According to RPBE ΔSCF on r2SCAN+rVV10 geometries, a surface W atom (bonded to 2 O, H and 10 W; 1.2 Å below the adsorbate-free surface's top heavy atom) beside the adsorbed product of the step H2O → OH* + H* (H2O dissociates at a bond to H) on O-covered W(110) (0.50 ML, threefold sites, 2×1) (at a coverage of 0.88/nm²) (remark: its lab check passed, but had no case like this; the product may have lower forms) has a binding energy of the W 4f7/2 photoemission line (zero at the Fermi level, calibrated using one measured line) of 31.73 eV and a W 4f7/2 core-level shift with respect to the substrate line of 0.34 eV.